First-principles data

With r2SCAN meta-GGA, we obtain for germanium diffusing interstitially in alpha-quartz O2Si (path: the lowest for long-range travel along one line, charge +2) (remark: not checked against measurements) a migration barrier at a hydrostatic volumetric strain of -1.5% of 0.106 eV, a migration barrier at a hydrostatic volumetric strain of +1.5% of 0.112 eV, an E_m at -2% biaxial (001) in-plane strain of 0.104 eV, an E_m at +2% biaxial (001) in-plane strain of 0.119 eV, a diffusion barrier for the most favourable orientation under uniaxial [100] loading, strain -1% of 0.098 eV and a diffusion barrier for the most favourable orientation under uniaxial [100] loading, strain +1% of 0.083 eV. With r2SCAN meta-GGA, we obtain for O migration by the interstitial mechanism in zinc-blende InP in F-43m (path: the lowest for long-range travel, charge 0) (remark: this method missed its lab check) a migration barrier at a hydrostatic volumetric strain of -1.5% of 2.238 eV, a migration barrier at a hydrostatic volumetric strain of +1.5% of 2.281 eV, a migration energy at -2% biaxial strain in the (001) plane for the most favorable orientation of 2.165 eV, a migration energy at +2% biaxial strain in the (001) plane for the most favorable orientation of 2.268 eV, a diffusion barrier for the most favourable orientation under uniaxial [110] loading, strain -1% of 2.259 eV and a diffusion barrier for the most favourable orientation under uniaxial [110] loading, strain +1% of 2.296 eV. With GGA-PBEsol, we obtain for Sn migration by the vacancy mechanism in Al in Fm-3m (path: the lowest for long-range travel, on Al's site, paired with a vacancy of Al) (remark: this method missed its lab check) a migration barrier at a hydrostatic volumetric strain of -1.5% of 0.743 eV, a migration barrier at a hydrostatic volumetric strain of +1.5% of 0.685 eV, a migration energy at -2% biaxial strain in the (111) plane for the most favorable orientation of 0.758 eV, a migration energy at +2% biaxial strain in the (111) plane for the most favorable orientation of 0.683 eV, a diffusion barrier for the most favourable orientation under uniaxial [100] loading, strain -1% of 0.694 eV and a diffusion barrier for the most favourable orientation under uniaxial [100] loading, strain +1% of 0.677 eV. With GGA-PBEsol, we obtain for boron diffusing interstitially in alpha-Ti in P63/mmc, #194 (path: the lowest for long-range travel within one plane) (remark: this method missed its lab check) a migration barrier at a hydrostatic volumetric strain of -1.5% of 0.997 eV, a migration barrier at a hydrostatic volumetric strain of +1.5% of 1.040 eV, an E_m at -2% biaxial (001) in-plane strain of 0.978 eV, an E_m at +2% biaxial (001) in-plane strain of 0.944 eV, a diffusion barrier for the most favourable orientation under uniaxial [100] loading, strain -1% of 0.979 eV and a diffusion barrier for the most favourable orientation under uniaxial [100] loading, strain +1% of 0.946 eV. Calculations on Ag migration by the vacancy mechanism in Nb in Im-3m (path: the lowest for long-range travel, on Nb's site, paired with a vacancy of Nb) with GGA-PBEsol (remark: this method makes the host too soft in shear; a rival form or path lies close; this method missed its lab check) yield a migration barrier at a hydrostatic volumetric strain of -1.5% of 0.681 eV, a migration barrier at a hydrostatic volumetric strain of +1.5% of 0.647 eV, a migration energy at -2% biaxial strain in the (110) plane for the most favorable orientation of 0.568 eV, a migration energy at +2% biaxial strain in the (110) plane for the most favorable orientation of 0.605 eV, a diffusion barrier for the most favourable orientation under uniaxial [100] loading, strain -1% of 0.668 eV and a diffusion barrier for the most favourable orientation under uniaxial [100] loading, strain +1% of 0.671 eV. Calculations on titanium diffusing interstitially in 4H-CSi in P63mc, #186 (path: the lowest for long-range travel within one plane, charge +2) with r2SCAN meta-GGA (remark: the supercell may bias an open shell's anisotropy; not checked against measurements) yield a migration barrier at a hydrostatic volumetric strain of -1.5% of 3.121 eV, a migration barrier at a hydrostatic volumetric strain of +1.5% of 2.986 eV, an E_m at -2% biaxial (001) in-plane strain of 2.776 eV, an E_m at +2% biaxial (001) in-plane strain of 3.218 eV, a diffusion barrier for the most favourable orientation under uniaxial [100] loading, strain -1% of 2.957 eV and a diffusion barrier for the most favourable orientation under uniaxial [100] loading, strain +1% of 3.059 eV. Calculations on boron diffusing interstitially in β-N4Si3 (path: the lowest for long-range travel along one line, charge +1) with r2SCAN meta-GGA (remark: a rival form or path lies close; not checked against measurements) yield a migration barrier at a hydrostatic volumetric strain of -1.5% of 1.040 eV, a migration barrier at a hydrostatic volumetric strain of +1.5% of 0.729 eV, an E_m at -2% biaxial (001) in-plane strain of 1.351 eV, an E_m at +2% biaxial (001) in-plane strain of 0.440 eV, a diffusion barrier for the most favourable orientation under uniaxial [100] loading, strain -1% of 0.922 eV and a diffusion barrier for the most favourable orientation under uniaxial [100] loading, strain +1% of 0.770 eV. With GGA-PBEsol, we obtain for the aluminum–vacancy pair moving on the tantalum sublattice in body-centered cubic Ta (path: the lowest for long-range travel) (remark: a rival form or path lies close; this method missed its lab check) a migration barrier at a hydrostatic volumetric strain of -1.5% of 0.801 eV, a migration barrier at a hydrostatic volumetric strain of +1.5% of 0.786 eV, a migration energy at -2% biaxial strain in the (110) plane for the most favorable orientation of 0.750 eV, a migration energy at +2% biaxial strain in the (110) plane for the most favorable orientation of 0.690 eV, a diffusion barrier for the most favourable orientation under uniaxial [100] loading, strain -1% of 0.799 eV and a diffusion barrier for the most favourable orientation under uniaxial [100] loading, strain +1% of 0.804 eV. With r2SCAN meta-GGA, we obtain for aluminum diffusing interstitially in N2OSi2 in Cmc21, #36 (path: the lowest for long-range travel along one line, charge +1) (remark: not checked against measurements) a migration barrier at a hydrostatic volumetric strain of -1.5% of 0.728 eV, a migration barrier at a hydrostatic volumetric strain of +1.5% of 0.731 eV, an E_m at -2% biaxial (001) in-plane strain of 0.907 eV, an E_m at +2% biaxial (001) in-plane strain of 0.699 eV, a diffusion barrier under uniaxial [100] loading, strain -1% of 0.716 eV and a diffusion barrier under uniaxial [100] loading, strain +1% of 0.732 eV. With r2SCAN meta-GGA, we obtain for K migration by the interstitial mechanism in C in Fd-3m (path: the lowest for long-range travel, charge +1) (remark: this method missed its lab check) a migration barrier at a hydrostatic volumetric strain of -1.5% of 2.467 eV, a migration barrier at a hydrostatic volumetric strain of +1.5% of 2.309 eV, a migration energy at -2% biaxial strain in the (001) plane for the most favorable orientation of 2.298 eV, a migration energy at +2% biaxial strain in the (001) plane for the most favorable orientation of 2.084 eV, a diffusion barrier for the most favourable orientation under uniaxial [110] loading, strain -1% of 2.431 eV and a diffusion barrier for the most favourable orientation under uniaxial [110] loading, strain +1% of 2.279 eV. With r2SCAN meta-GGA, we obtain for sodium diffusing interstitially in AlN (path: the lowest for long-range travel within one plane, charge +1) (remark: depends on the cell's size; not checked against measurements) a migration barrier at a hydrostatic volumetric strain of -1.5% of 1.527 eV, a migration barrier at a hydrostatic volumetric strain of +1.5% of 1.359 eV, an E_m at -2% biaxial (001) in-plane strain of 1.219 eV, an E_m at +2% biaxial (001) in-plane strain of 1.628 eV, a diffusion barrier for the most favourable orientation under uniaxial [100] loading, strain -1% of 1.400 eV and a diffusion barrier for the most favourable orientation under uniaxial [100] loading, strain +1% of 1.477 eV. Calculations on the manganese–vacancy pair moving on the ruthenium sublattice in Ru (path: the lowest for long-range travel) with GGA-PBEsol (remark: a rival form or path lies close; this method missed its lab check) yield a migration barrier at a hydrostatic volumetric strain of -1.5% of 2.081 eV, a migration barrier at a hydrostatic volumetric strain of +1.5% of 1.998 eV, a diffusion barrier for the most favourable orientation under uniaxial [100] loading, strain -1% of 2.018 eV and a diffusion barrier for the most favourable orientation under uniaxial [100] loading, strain +1% of 1.987 eV. Calculations on Ge migration by the vacancy mechanism in fcc Ir in Fm-3m (path: the lowest for long-range travel, on Ir's site, paired with a vacancy of Ir) with GGA-PBEsol (remark: this method missed its lab check) yield a migration barrier at a hydrostatic volumetric strain of -1.5% of 2.394 eV, a migration barrier at a hydrostatic volumetric strain of +1.5% of 2.212 eV, a migration energy at -2% biaxial strain in the (111) plane for the most favorable orientation of 2.342 eV, a migration energy at +2% biaxial strain in the (111) plane for the most favorable orientation of 1.993 eV, a diffusion barrier for the most favourable orientation under uniaxial [100] loading, strain -1% of 2.276 eV and a diffusion barrier for the most favourable orientation under uniaxial [100] loading, strain +1% of 2.184 eV. With GGA-PBEsol, we obtain for Nb migration by the vacancy mechanism in Cu in Fm-3m (path: the lowest for long-range travel, on Cu's site, paired with a vacancy of Cu) (remark: a rival form or path lies close; this method missed its lab check) a migration barrier at a hydrostatic volumetric strain of -1.5% of 0.757 eV, a migration barrier at a hydrostatic volumetric strain of +1.5% of 0.691 eV, a migration energy at -2% biaxial strain in the (111) plane for the most favorable orientation of 0.784 eV, a migration energy at +2% biaxial strain in the (111) plane for the most favorable orientation of 0.686 eV, a diffusion barrier for the most favourable orientation under uniaxial [100] loading, strain -1% of 0.693 eV and a diffusion barrier for the most favourable orientation under uniaxial [100] loading, strain +1% of 0.683 eV. Calculations on ruthenium diffusing interstitially in bixbyite In2O3 (path: the lowest for long-range travel, charge +2) with r2SCAN meta-GGA (remark: a change of spin could lower the barrier; a rival form or path lies close; the supercell may bias an open shell's anisotropy; a doubtful electronic state; not checked against measurements) yield a migration barrier at a hydrostatic volumetric strain of -1.5% of 2.353 eV, a migration barrier at a hydrostatic volumetric strain of +1.5% of 2.052 eV, a migration energy at -2% biaxial strain in the (001) plane for the most favorable orientation of 2.301 eV, a migration energy at +2% biaxial strain in the (001) plane for the most favorable orientation of 1.865 eV, a diffusion barrier for the most favourable orientation under uniaxial [110] loading, strain -1% of 2.176 eV and a diffusion barrier for the most favourable orientation under uniaxial [110] loading, strain +1% of 2.115 eV. With r2SCAN meta-GGA, we obtain for the boron–vacancy pair moving on the lanthanum sublattice in A-type La2O3 (path: the lowest for long-range travel within one plane, charge -3) (remark: a rival form or path lies close; not checked against measurements) a migration barrier at a hydrostatic volumetric strain of -1.5% of 1.464 eV, a migration barrier at a hydrostatic volumetric strain of +1.5% of 1.513 eV and a diffusion barrier for the most favourable orientation under uniaxial [100] loading, strain +1% of 1.553 eV.